Calculated properties

[TM] tetragonal MnAu3S4 (space group I-42m, #121): formation energy = 0.07 eV per atom
[rVV10] Nb3Te2 (space group I4/mmm), -2% biaxial strain in the (001) plane: frequency of the lowest Γ-point optical mode (negative values denote imaginary frequencies) = 55.67 cm-1
[r2SCAN] orthorhombic TaAu (space group Cmme, #67): ρ_calc = 17.83 g/cm3, mean nearest-neighbour distance = 2.831 Å, lattice constant a = 3.825 Å, lattice parameter b = 4.259 Å, lattice parameter c = 8.644 Å, Ta-site bond length averaged over the 12 nearest neighbours = 2.923 Å
[PET-OMat-S (machine-learned potential)] full-Heusler MnCo2Ge: volume = 11.8 Å³/atom
[PBEsol] tetragonal Pt8Sn (space group I4/mmm, #139): K0 = 263 GPa
[r2SCAN] CsK4H5 (space group C2/m), -0.5% biaxial strain in the (001) plane: volume = 24.4 Å³/atom
[PBEsol] AsO2 (space group C2/c): frequency of the lowest Γ-point optical mode (negative values denote imaginary frequencies) = 83.01 cm-1, direction-averaged lattice contribution to the thermal conductivity at 300 K = 7.506 W m⁻¹ K⁻¹, Tr(κL)/3 at 300 K with zero isotopic mass variance = 7.508 W m⁻¹ K⁻¹
[r2SCAN] tetragonal Sc3MgGa2 (space group P4/mmm, #123): ρ_calc = 4.142 g/cm3, mean nearest-neighbour distance = 2.921 Å, lattice constant a = 3.426 Å, lattice parameter c = 10.20 Å, Mg-site bond length averaged over the 8 nearest neighbours = 3.061 Å
[r2SCAN] PbTe (space group P63/mmc), +2.4% biaxial strain in the (11-20) plane: strain along the (11-20) plane normal = -2.349 %
[r2SCAN] monoclinic Ti2V2N3 (space group C2/m, #12): average DOS within approximately ±0.2 eV of the Fermi level = 0.543 states/eV per atom
[HSE06] orthorhombic HfTa3Si2 (space group Fmm2, #42): average DOS within approximately ±0.2 eV of the Fermi level = 0.436 states/eV per atom
[LDA] Ag2CaSrCl6 (space group R3) (remark: doubtful): hole conductivity effective mass (directional harmonic mean) = 1.139 m_e
[PET-OMat-S (machine-learned potential)] tetragonal Nb5Mo (space group P4/mmm, #123): elastic tensor component C44 = 4.14 GPa, ν (Hill average) = 0.458, longitudinal sound velocity vl (polycrystalline) = 4.820 km/s, polycrystalline shear wave velocity = 1.350 km/s, Debye temperature from elastic constants = 175.5 K
[r2SCAN] triclinic Mg2AsP7 (space group P1, #1), -1% equibiaxial strain in (001) (remark: without LO-TO splitting): ω_max(Γ) = 484 cm-1
[HSE03] tetragonal SrAuIn2Ge (space group I4mm, #107): K0 = 57 GPa
[SevenNet-l3i5+D3(BJ) (machine-learned potential)] ScSbO4 (space group P2/c): K0 = 162 GPa